{"formula": "monoclinic AsS2Se3Zr4", "sg": "C2/m, no. 12", "xc": "optB86b-vdW", "remark": "doubtful: it includes the strain energy of another functional's geometry", "energy relative to the composition-weighted average of Zr4AsSe5 and Zr4AsS5 in their C2/m forms [meV/atom]": -3.520}